## AlNaS2 in R-3m, Ca_Na
a hydrogen-like model (on r2SCAN's band mass) results
remark: a hydrogen-like estimate
defect's donor level, below the conduction-band bottom: 0.05 eV
defect's deepest level, from the nearer band edge: 0.05 eV